Sr5Zr3F22 (strontium zirconium fluoride) in P21212 by DFT (r2SCAN) -> single-crystal elastic constant C11 152 GPa, single-crystal elastic constant C12 55.5 GPa, single-crystal elastic constant C13 60.5 GPa, single-crystal elastic constant C22 117 GPa, single-crystal elastic constant C23 61.7 GPa, single-crystal elastic constant C33 93.9 GPa
LaAu2Al4Ge (lanthanum gold aluminum germanide) in P4/nmm by DFT (r2SCAN) -> atomic volume 19.5 A^3/atom
ZrPd6Au2 intermetallic in P42/mnm by DFT (r2SCAN) -> n(Zr 4d) per atom summed over filled states 2.8, occupied Zr 4d band centre relative to E_F -3.36 eV, n(Pd 4d) per atom summed over filled states 9.3, occupied Pd 4d band centre relative to E_F -2.58 eV, n(Au 5d) per atom summed over filled states 9.6, occupied Au 5d band centre relative to E_F -4.64 eV
Y3Mg3RhCuAl in P-6 by DFT (r2SCAN) -> n(Y 4d) per atom summed over filled states 2.3, occupied Y 4d band centre relative to E_F -1.76 eV, n(Rh 4d) per atom summed over filled states 8.5, occupied Rh 4d band centre relative to E_F -2.45 eV, n(Cu 3d) per atom summed over filled states 9.8, occupied Cu 3d band centre relative to E_F -3.13 eV
Na2Tl3I3Br2 in I4/mmm by r2SCAN+rVV10 -> E(VB) − E(VB−1) 0.21 eV
NiHfAsO6 in P42nm by r2SCAN+U -> unsigned on-site spin magnetic moment (Ni, w/ SOC) 1.17 μ_B, net spin magnetic moment including spin–orbit interaction 1.00 μB per formula unit
Ca2RuPt3Si4 (calcium ruthenium platinum silicide) in P-4m2, 99Ru Mössbauer parameters by DFT (r2SCAN) -> isomer shift (IS) at the Ru site relative to Ru metal -0.39 mm/s, Mössbauer quadrupole coupling of ruthenium 0.06 mm/s, principal component of the electric field gradient at the ruthenium site 0.77 ×10²¹ V/m², quadrupole asymmetry parameter for ruthenium 0.00
AlSn4Sb5 (aluminum tin antimonide) in R3m by r2SCAN+rVV10 -> ab-plane effective electron mass 0.39 mₑ, conduction-band effective mass along c 1.6 mₑ